[HSE06 ΔSCF on r²SCAN+rVV10 geometries] bare β-Si3N4(0001), B atom (bonded to 4 H and B; 1.8 Å above the adsorbate-free surface's top heavy atom) of intact adsorbed B2H6, coverage 0.67 per nm² (remark: not checked against measurements; the surface is metastable, as it has a lower form; at best metastable, as a reacted form is lower): B 1s binding energy shift relative to B bonded to 4 H and B in gas-phase B2H6 = 0.19 eV
[PBEsol ΔSCF on r²SCAN geometries] h-boron nitride [P6_3/mmc], V_B–Mg_B center, at the measured lattice, charge -2, atom: B with 4 N at 1.54 to 1.63 Å, 1.6 Å from the defect (remark: such values missed their lab check, which had only other elements): B 1s core-level binding energy shift from the defect-free crystal = -1.48 eV
[PBEsol ΔSCF on r²SCAN+rVV10 geometries] fluorinated monoclinic HfO2(001), with 7.6 bridging F per nm², B atom (bonded to 4 H and B; 2.5 Å above the adsorbate-free surface's top heavy atom) of intact adsorbed B2H6, coverage 0.95 per nm² (remark: not checked against measurements; one of several forms of this termination; the surface is metastable, as it has a lower form; at best metastable, as a reacted form is lower): B 1s binding energy shift relative to B bonded to 4 H and B in gas-phase B2H6 = -0.82 eV